Computed values

* Ba3ZrTi2O9 (Pmm2, no. 25), at 6 GPa: PET-OMat-S+D3(BJ) (machine-learned potential) volume 13.2 Å³/atom